Formula & Space group & Functional & Remark & Mixing energy relative to Ag$_{2}$CO$_{3}$ and Ag$_{2}$CS$_{3}$ in the P21/m structure [meV atom⁻¹] \\
\hline
Ag$_{4}$C$_{2}$O$_{3}$S$_{3}$ & Pm, no. 6 & r2SCAN & doubtful: the cell and its end members may not have kept one structure & -15.13 \\
Ag$_{4}$C$_{2}$O$_{5}$S & Pm, no. 6 & LDA & doubtful: it includes the strain energy of another functional's geometry & 9.569 \\